Simulation summary

## triclinic Sn3Ge4Si5 (P1)
PBEsol results
mean density of states in a window of roughly ±0.4 eV centred on EF: 0.119 states/eV per atom